TiN(111), with a full layer of O in the places of the next N, and H on one O in three, reaction O-H* + CoCp(CO)2 → O-Co(CO)2* + CpH (CoCp(CO)2 = dicarbonyl(cyclopentadienyl)cobalt), 0.93 nm² cell by r2SCAN+rVV10 (remark: this method missed its lab check on barriers; a structure isn't fully relaxed; an approximate top, which may be no true saddle; its electronic state is in doubt; the path was followed in a higher electronic state) → Ea from the adsorbed state 1.17 eV, transition-state energy relative to the separated reactants 0.19 eV
non-crystalline HfO2 with 6.7 surface OH groups per square nanometer, reaction C2H5* + H2O → C2H6O + H* at a full inhibitor layer of iodoethane (bound by EtI → C2H5* + I*; 1.7 per nm²), 1.19 nm² surface unit cell by r2SCAN+rVV10 (remark: this method missed its lab check on layers' densities and losses; one patch of a glass that a learned potential made) → Ea from the adsorbed state 1.90 eV, transition-state energy relative to the separated reactants 1.03 eV, ΔE_rxn (separated reactants → adsorbed products) -0.87 eV
OH/H-terminated Si0.5Ge0.5(100) (Si-OH and Ge-H on every dimer, alternating from side to side along the row), reaction Ge-H* + MoO2Cl2 → Ge-(MoO2Cl2·H)*, 1.22 nm² surface unit cell by HSE06-D3(BJ)//r2SCAN+rVV10 (remark: r2SCAN+rVV10 missed its lab check on barriers; a lower, reacted state exists; one random arrangement of the alloy) → Ea from the adsorbed state 0.77 eV
W(110) (clean surface), reaction C8H20NSi* → CH2* + C7H18NSi* at a full inhibitor layer of butyl(dimethylamino)dimethylsilane (bound by SiMe2(nBu)(NMe2) → SiC8H20N* + ½ H2; 2.0 per nm²), 1.48 nm² surface unit cell by optB88-vdW//r2SCAN+rVV10 (remark: r2SCAN+rVV10 missed its lab check on layers' densities and losses) → activation energy barrier 0.23 eV
hydroxylated monoclinic ZrO2(-111), with 4.5 bridging OH per nm², reaction O-H* + Ru(cymene)(chd) → O-Ru(chd)(cymene·H)* (Ru(cymene)(chd) = (1,3-cyclohexadiene)(p-cymene)ruthenium), 1.33 nm² cell by optB88-vdW//r2SCAN+rVV10 (remark: r2SCAN+rVV10 missed its lab check on barriers; a lower path may exist) → Ea from the adsorbed state 1.55 eV, transition-state energy relative to the separated reactants 0.25 eV
hydroxylated wurtzite ZnO(0001), with 5.6 bridging OH per nm², reaction O-H* + MoCl5 → O-MoCl4* + HCl, 1.08 nm² cell by rev-vdW-DF2//r2SCAN+rVV10 (remark: r2SCAN+rVV10 missed its lab check on barriers; a higher saddle may lie on the way; includes a rearrangement of the surface; the polar slab has an unscreened field; the saddle may be that of another motion) → Ea from the adsorbed state 1.58 eV
amorphous WO3 with 4.1 OH/nm² (model of the native oxide on W), reaction C5H13O2Si* + H2 → C5H14O2Si + H* at a full inhibitor layer of trimethoxy(propyl)silane (bound by Si(nPr)(OMe)3 + H* → SiC5H13O2* + CH4O; 2.0 per nm²), 1.46 nm² surface unit cell by optB88-vdW//r2SCAN+rVV10 (remark: r2SCAN+rVV10 missed its lab check on layers' densities and losses; one patch of a glass that a learned potential made; the saddle covers only part of the step) → Ea from the adsorbed state 2.53 eV, transition-state energy relative to the separated reactants 2.44 eV
β-Si3N4(0001) with 6.0 OH and 6.0 NH per nm², carrying the product of O-H* + Ru(PhEt)(Et-chd) → O-Ru(PhEt)(Et-chd·H)*, reaction Ru(PhEt)(Et-chd·H)* + H2 → RuH(PhEt)* + Et-chd·H2, 1.50 nm² surface unit cell by ωB97M-V//r2SCAN+rVV10 (remark: not checked against measurements; a lower path may exist; the slab has a lower form) → Ea from the adsorbed state 0.92 eV, transition-state energy relative to the separated reactants 0.83 eV
α-cristobalite SiO2(101) with a surface OCH3 density of 4.9 nm⁻², reaction C-H* + RuO4 → C-(RuO4·H)*, 1.63 nm² surface unit cell by rev-vdW-DF2//r2SCAN+rVV10 (remark: r2SCAN+rVV10 missed its lab check on barriers) → Ea from the adsorbed state 0.92 eV, transition-state energy relative to the separated reactants 0.57 eV
amorphous Ta2O5 with 4.7 OH per nm², carrying the product of O-H* + Mo(NMe2)4 → O-Mo(NMe2)3* + HNMe2 (with further changes of bonds), reaction Mo(NMe2)2(NMe2·H)* + H2 → MoH(NMe2)(NMe2·H)* + HNMe2, 1.27 nm² surface unit cell by r2SCAN+rVV10 (remark: not checked against measurements; one patch of a glass that a learned potential made; the precursor's own reaction is doubtful; the slab has a lower form) → Ea from the adsorbed state 1.01 eV, transition-state energy relative to the separated reactants 0.87 eV, ΔE_rxn (separated reactants → adsorbed products) -0.05 eV, ΔE, separated reactants → separated products 0.74 eV, product desorption energy 0.79 eV
non-crystalline InGaZnO4 with 6.9 surface OH groups per square nanometer, reaction Hf(OtBu)4 → Hf(OtBu)3* + OtBu* (with one of the surface's OH pulled off it and onto the Hf in the product's settled form; Hf(OtBu)4 = tetrakis(tert-butoxo)hafnium), 2.33 nm² surface unit cell by HSE06-D3(BJ)//r2SCAN+rVV10 (remark: r2SCAN+rVV10 missed its lab check on barriers; a lower path may exist; includes a rearrangement of the surface; one patch of a glass that a learned potential made; the adsorbed molecule has a nearly broken bond; the slab has a lower form) → Ea from the adsorbed state 1.56 eV
bare cubic TaN(100), distorted, reaction Hf(OiPr)4 → C12H27HfO4* + H* (by C-H scission, on the surface's metal atoms; Hf(OiPr)4 = tetraisopropoxohafnium), 1.54 nm² cell by rev-vdW-DF2//r2SCAN+rVV10 (remark: r2SCAN+rVV10 missed its lab check on barriers; a structure isn't fully relaxed; its electronic state is in doubt; the ideal slab's distortion is peculiar to this cell) → Ea from the adsorbed state 1.12 eV, transition-state energy relative to the separated reactants -2.96 eV
hydroxylated (0001) surface of hexagonal La2O3 with 10.0 OH groups per nm², reaction [C6H6N]* + MoCl5 → Cl* + [C6H6N]MoCl4 at a full inhibitor layer of aniline (bound by aniline + OH* → C6H6N* + H2O; 3.3 per nm²), 1.20 nm² surface unit cell by optB88-vdW//r2SCAN+rVV10 (remark: not checked against measurements; from a constrained structure, not a true saddle; the adsorbed precursor is ionized, so this holds only at about one per cell; the constraint may raise the top; the slab has a lower form; the surface has many forms, and lower ones may exist) → Ea from the adsorbed state 0.34 eV
H-passivated Si(110) with a single H bonded to every outermost Si atom, reaction Ru(tmm)(CO)3 → Ru(tmm)(CO)2* + CO (Ru(tmm)(CO)3 = tricarbonyl(trimethylenemethane)ruthenium), 1.25 nm² surface unit cell by HSE06-D3(BJ)//r2SCAN+rVV10 (remark: r2SCAN+rVV10 missed its lab check on barriers) → Ea from the adsorbed state 1.80 eV, transition-state energy relative to the separated reactants 1.35 eV
non-crystalline Al2O3 with 7.2 surface OH groups per square nanometer, reaction C8H11O2Si* + H2 → C8H12O2Si + H* at a full inhibitor layer of trimethoxy(phenyl)silane (bound by SiPh(OMe)3 + H* → SiC8H11O2* + CH4O; 1.8 per nm²), 1.11 nm² surface unit cell by HSE06-D3(BJ)//r2SCAN+rVV10 (remark: r2SCAN+rVV10 missed its lab check on layers' densities and losses; a higher saddle may lie on the way; one patch of a glass that a learned potential made; the slab has a lower form) → Ea from the adsorbed state 2.01 eV, transition-state energy relative to the separated reactants 1.90 eV
Ru(0001) (clean surface), reaction HfCp(NMe2)3 → C11H22HfN3* + H* (by C-H scission; HfCp(NMe2)3 = (cyclopentadienyl)tris(dimethylamido)hafnium) at a full inhibitor layer of (dimethylamino)trimethylsilane (bound by SiMe3(NMe2) → SiC5H14N* + ½ H2; 1.9 per nm²), 1.57 nm² surface unit cell by optB88-vdW//r2SCAN+rVV10 (remark: not checked against measurements; an unconfirmed saddle; the inhibitors move aside, over an unknown barrier) → Ea from the adsorbed state 1.25 eV
GaN(0001) slab in which three of every four top gallium atoms carry OH and the fourth carries H2O, reaction O-H* + HfCl4 → O-HfCl3* + HCl, 1.05 nm² surface unit cell by r2SCAN+rVV10 (remark: this method missed its lab check on barriers; a lower path may exist; includes a surface proton's move; other bonds change too; the polar slab has an unscreened field; the slab has a lower form) → Ea from the adsorbed state 0.31 eV
bare C54-TiSi2(001), reaction C5H13O2Si* + H2O → C5H14O3Si + H* at a full inhibitor layer of trimethoxy(propyl)silane (bound by Si(nPr)(OMe)3 → SiC5H13O2* + CH3O*; 1.3 per nm²), 1.57 nm² cell by r2SCAN+rVV10 (remark: this method missed its lab check on layers' densities and losses; a higher saddle may lie on the way; other bonds change too; the slab has a lower form) → Ea from the adsorbed state 1.00 eV, transition-state energy relative to the separated reactants 0.09 eV
Cu2O(100) with 5.6 bridging OH per nm² (a model of copper's native oxide), carrying the product of O-H* + RuCpEt(CO)2 → O-RuEt(CO)2* + CpH, reaction RuEt(CO)2* + H2 → RuH(CO)2* + C2H6, 1.43 nm² surface unit cell by optB88-vdW//r2SCAN+rVV10 (remark: not checked against measurements; a higher saddle may lie on the way; the path was followed in a higher electronic state; the precursor's own reaction is doubtful) → Ea from the adsorbed state 1.20 eV, transition-state energy relative to the separated reactants 1.12 eV
Cu(100)(c(2×2))-Cl with Cl at θ = 0.5 in hollow sites of fourfold coordination, reaction RuO4 → RuO3(Cl)* + O* (insertion of its Ru=O into the surface's bond to Cl, with what it took from the surface in brackets, in which further bonds part too), 1.01 nm² surface unit cell by optB88-vdW//r2SCAN+rVV10 (remark: r2SCAN+rVV10 missed its lab check on barriers; a higher saddle may lie on the way; the saddle may be that of another motion) → Ea from the adsorbed state 1.28 eV, transition-state energy relative to the separated reactants 0.91 eV
amorphous MoO3 slab with a surface OH density of 4.1 per nm², modeling the native oxide on molybdenum, reaction Ru(PhEt)(Et-chd) → Ru(PhEt)* + Et-chd (Ru(PhEt)(Et-chd) = (1-ethyl-1,4-cyclohexadiene)(ethylbenzene)ruthenium), 1.46 nm² surface unit cell by optB88-vdW//r2SCAN+rVV10 (remark: r2SCAN+rVV10 missed its lab check on barriers; a lower path may exist; from a constrained structure, not a true saddle; its electronic state is in doubt; one patch of a glass that a learned potential made) → Ea from the adsorbed state 0.99 eV, transition-state energy relative to the separated reactants -1.40 eV
NiAl (110), bare, reaction HfCp(NMe2)3 → Hf(C5H5)(NMe2)2* + NMe2* (HfCp(NMe2)3 = (cyclopentadienyl)tris(dimethylamido)hafnium), 0.92 nm² surface unit cell by RPBE//r2SCAN+rVV10 (remark: r2SCAN+rVV10 missed its lab check on barriers; crowded by its periodic images; the saddle may be that of another motion) → Ea from the adsorbed state 0.63 eV, transition-state energy relative to the separated reactants 2.01 eV
Ge(100)-(2×1), with one H on each dimer atom, reaction Ge-H* + MoCl5 → Ge-Cl* + MoHCl4, 1.28 nm² cell by optB88-vdW//r2SCAN+rVV10 (remark: r2SCAN+rVV10 missed its lab check on barriers; a lower path may exist; an electron probably moves on adsorption) → Ea from the adsorbed state 0.66 eV